When orthorhombic BiCuPdSe3 (space group P212121, orthorhombic) is calculated with DFT-r2SCAN, the density is 7.37 g/cm³, the energy above competing phases is -19 meV/atom and the cohesive energy is 3.35 eV/atom.

We ran r²SCAN+U+rVV10 on tetragonal strontium copper tellurate (space group I4/m, tetragonal) and found that its density is 6.18 g/cm³ and its energy above competing phases is -26 meV/atom.

When Mo2MnB2 (space group P4/mbm) is calculated with DFT-r2SCAN, the density is 8.36 g/cm³, the energy above competing phases is -64 meV/atom, the cohesive energy is 5.86 eV/atom and the states at Fermi level is 0.33 per eV per atom.

When BaZnSbF (space group P4/nmm) is calculated with DFT-r2SCAN, the density is 5.89 g/cm³, the energy above competing phases is -21 meV/atom and the cohesive energy is 3.74 eV/atom.

When monoclinic Ge3Mg2O8 (space group C2/m, monoclinic) is calculated with DFT-r2SCAN, the density is 4.88 g/cm³, the energy above competing phases is 37 meV/atom and the cohesive energy is 5.10 eV/atom.

In the lab, Ag2BaSe4Si (tetragonal, I-42m) shows a density of 5.631 g/cm³ (calculated from X-ray cell). We ran r²SCAN+rVV10 on orthorhombic Ag2BaSe4Si (space group I222, orthorhombic) and found that its density is 5.61 g/cm³ and its cohesive energy is 3.94 eV/atom.

We ran DFT-r2SCAN on trigonal In2O9Sc4 (space group P-3c1, trigonal) and found that its density is 5.08 g/cm³, its energy above competing phases is 45 meV/atom and its cohesive energy is 6.24 eV/atom.

When rhombohedral GaGeS (space group R-3m, rhombohedral) is calculated with vdW-DF3-opt2, the density is 4.28 g/cm³, the energy above competing phases is 50 meV/atom and the states at Fermi level is 0.01 per eV per atom.

We ran DFT-r2SCAN on η-Al2NiOTi3 and found that its density is 4.99 g/cm³, its energy above competing phases is -45 meV/atom, its cohesive energy is 5.36 eV/atom and its states at Fermi level is 0.52 per eV per atom.

We ran r²SCAN+U on monoclinic Ba3Cu2O10PtY2 (space group C2/m, monoclinic) and found that its density is 6.87 g/cm³ and its energy above competing phases is -11 meV/atom.

Measurements on W18O49 (P2/m) find a density of 7.78 g/cm³ (monoclinic, X-ray density). When monoclinic tungsten violet oxide (space group P2/m, monoclinic) is calculated with r²SCAN+U, the density is 7.66 g/cm³, the energy above competing phases is 8 meV/atom and the states at Fermi level is 0.09 per eV per atom.

When TmCuO2 (space group P3m1) is calculated with DFT-r2SCAN, the density is 8.48 g/cm³ and the energy above competing phases is 238 meV/atom.

When orthorhombic Ho5Ni2Te2 (space group Cmcm, orthorhombic) (spin-unpolarized) is calculated with DFT-HSE06, the density is 8.54 g/cm³.

When tetragonal Ag2GeMgS4 (space group P-42m, tetragonal) is calculated with DFT-r2SCAN, the density is 4.09 g/cm³, the energy above competing phases is 35 meV/atom and the cohesive energy is 3.51 eV/atom.

When tetragonal MoNb6Ru (space group I4/mmm, tetragonal) is calculated with r²SCAN+rVV10, the density is 9.23 g/cm³, the energy above competing phases is -3 meV/atom, the cohesive energy is 6.79 eV/atom and the states at Fermi level is 0.59 per eV per atom.

We ran DFT-r2SCAN on D019 Fe3Sn (space group P63/mmc) and found that its density is 8.39 g/cm³, its energy above competing phases is 68 meV/atom, its cohesive energy is 4.23 eV/atom and its states at Fermi level is 0.55 per eV per atom.

We ran DFT-r2SCAN on monoclinic LuMoO4 (space group P2/c, monoclinic) and found that its density is 7.95 g/cm³ and its cohesive energy is 6.44 eV/atom.

We ran DFT-r2SCAN on tetragonal LaPdSi2Zn (space group I-4m2, tetragonal) and found that its density is 6.69 g/cm³, its energy above competing phases is -44 meV/atom, its cohesive energy is 4.56 eV/atom and its states at Fermi level is 0.24 per eV per atom.

We ran r²SCAN+rVV10 on Ca4Te3S (space group P-4m2) and found that its density is 3.28 g/cm³, its energy above competing phases is 300 meV/atom and its cohesive energy is 4.20 eV/atom.

We ran DFT-r2SCAN on double perovskite O6RuSr2Tm and found that its density is 6.70 g/cm³ and its energy above competing phases is -40 meV/atom.

When triclinic CdO11P4 (space group P-1, triclinic) is calculated with r²SCAN+rVV10, the density is 3.28 g/cm³, the energy above competing phases is 0 meV/atom and the cohesive energy is 5.12 eV/atom.

When cubic dysprosium monoselenide (space group Fm-3m, cubic) is calculated with DFT-r2SCAN, the density is 8.52 g/cm³, the energy above competing phases is -31 meV/atom and the states at Fermi level is 0.47 per eV per atom.

When monoclinic AlCdLa (space group C2/m, monoclinic) is calculated with DFT-r2SCAN, the density is 5.99 g/cm³, the energy above competing phases is 11 meV/atom, the cohesive energy is 3.33 eV/atom and the states at Fermi level is 0.47 per eV per atom.

We ran DFT-r2SCAN on triclinic Bi3Mo2O12Sb (space group P1, triclinic) and found that its density is 7.47 g/cm³, its energy above competing phases is 7 meV/atom and its cohesive energy is 4.77 eV/atom.

When orthorhombic Mg2ScZn (space group Pmma, orthorhombic) is calculated with DFT-r2SCAN, the density is 3.26 g/cm³, the energy above competing phases is 54 meV/atom, the cohesive energy is 2.38 eV/atom and the states at Fermi level is 0.61 per eV per atom.

We ran r²SCAN+U on TiTaO4 (space group I41md) and found that its density is 7.09 g/cm³ and its energy above competing phases is -46 meV/atom.

When orthorhombic CdInSbTe (space group I212121, orthorhombic) is calculated with r²SCAN+rVV10, the density is 5.68 g/cm³ and the cohesive energy is 2.63 eV/atom.

We ran r²SCAN+rVV10 on hexagonal Au4InSb3 (space group P-6m2, hexagonal) and found that its density is 11.45 g/cm³, its energy above competing phases is 43 meV/atom, its cohesive energy is 3.34 eV/atom and its states at Fermi level is 0.35 per eV per atom.

When monoclinic S6Sn5 (space group C2/m, monoclinic) is calculated with r²SCAN+rVV10, the density is 4.88 g/cm³, the energy above competing phases is 91 meV/atom, the cohesive energy is 3.68 eV/atom and the states at Fermi level is 0.31 per eV per atom.

We ran DFT-r2SCAN on tetragonal Al4Fe3Mn2 (space group I4/mmm, tetragonal) (spin-unpolarized) and found that its density is 6.21 g/cm³, its cohesive energy is 3.92 eV/atom and its states at Fermi level is 1.082 per eV per atom.

When La2MgMnO6 (space group R-3) is calculated with DFT-r2SCAN, the density is 6.46 g/cm³, the energy above competing phases is -74 meV/atom and the cohesive energy is 6.18 eV/atom.

We ran DFT-r2SCAN on cubic As6Mg4Rh7 (space group Im-3m, cubic) and found that its density is 7.96 g/cm³, its energy above competing phases is -72 meV/atom, its cohesive energy is 4.36 eV/atom and its states at Fermi level is 0.33 per eV per atom.